Calculated properties

According to r2SCAN+rVV10, the (131) facet of CsGd₂CuS₄ in Cmcm, no. 63 has a surface energy per unit area of 0.68 J m-2.